Al3Ba4Ge5 (P-6m2) by r²SCAN => mass density 4.85 g/cm³
AlMgSr3 (Cmcm) by r²SCAN => wavelength of the reflectance dip 580 nm, reflectance R(λ_dip) 49 %